Sc7Rh2Se2 in Imm2 by HSE06 (remark: doubtful: it includes the strain energy of another functional's geometry) => enthalpy of formation -1.16 eV atom⁻¹